the gas-phase protolysis Ga(CH3)(NH2)2 + NH3 → Ga(NH2)3 + CH4 | transition-state theory with Eckart tunneling on CCSD(T)//ωB97X-D3(BJ) (remark: the same calculation in ωB97M-V missed its lab check on rates; its basis overbinds saddles with such heavy atoms, so the barrier is probably too low) | log10 of the high-pressure-limit rate constant (cm³ molecule⁻¹ s⁻¹) at 100 °C -28.7 | log10 of the high-pressure-limit rate constant (cm³ molecule⁻¹ s⁻¹) at 200 °C -25.7 | log10 of the high-pressure-limit rate constant (cm³ molecule⁻¹ s⁻¹) at 300 °C -23.5 | log10 of the high-pressure-limit rate constant (cm³ molecule⁻¹ s⁻¹) at 400 °C -22.0
the gas-phase protolysis MoOCl2I2 + HI → MoOClI3 + HCl | transition-state theory with Eckart tunneling on PBE0-D3(BJ)//ωB97X-D3(BJ) (remark: the same calculation in ωB97M-V missed its lab check on rates) | log10 of the high-pressure-limit rate constant (cm³ molecule⁻¹ s⁻¹) at 100 °C -18.6 | log10 of the high-pressure-limit rate constant (cm³ molecule⁻¹ s⁻¹) at 200 °C -17.6 | log10 of the high-pressure-limit rate constant (cm³ molecule⁻¹ s⁻¹) at 300 °C -17.0 | log10 of the high-pressure-limit rate constant (cm³ molecule⁻¹ s⁻¹) at 400 °C -16.5
the gas-phase reaction Ru(EtCp)(dmpd) + Si(NH2)4 → Ru(dmpd)(NH2) + Si(NH2)3(cyclo[C(CH2CH3)CHCHCHCH]), second reactant: a molecular model of an amino group; surface modeled: silicon nitride; dmpd: 2,4-dimethylpentadienyl | transition-state theory with Eckart tunneling on PBE0-D3(BJ)//ωB97X-D3(BJ) (remark: not checked against measurements; another of the model's groups binds in the highest saddle, which may lie too low; a lower saddle may exist) | log10 of the high-pressure-limit rate constant (cm³ molecule⁻¹ s⁻¹) at 100 °C -48.4 | log10 of the high-pressure-limit rate constant (cm³ molecule⁻¹ s⁻¹) at 200 °C -41.1 | log10 of the high-pressure-limit rate constant (cm³ molecule⁻¹ s⁻¹) at 300 °C -36.8 | log10 of the high-pressure-limit rate constant (cm³ molecule⁻¹ s⁻¹) at 400 °C -33.8
the gas-phase protolysis SiBr2(OH)2 + H2O → SiBr(OH)3 + HBr | transition-state theory with Eckart tunneling on PBE0-D3(BJ)//ωB97X-D3(BJ) (remark: the same calculation in ωB97M-V missed its lab check on rates; part of the path wasn't followed, so the barrier may be higher) | log10 of the high-pressure-limit rate constant (cm³ molecule⁻¹ s⁻¹) at 100 °C -21.4 | log10 of the high-pressure-limit rate constant (cm³ molecule⁻¹ s⁻¹) at 200 °C -19.9 | log10 of the high-pressure-limit rate constant (cm³ molecule⁻¹ s⁻¹) at 300 °C -18.9 | log10 of the high-pressure-limit rate constant (cm³ molecule⁻¹ s⁻¹) at 400 °C -18.2